Calculated properties

When rhombohedral TaW<sub>6</sub>Mo [R-3m, rhombohedral] (+4.5% shear strain between [0001] and [1-100]) is calculated with DFT (PBEsol), the calculated band gap E<sub>g</sub> is 0.00 eV.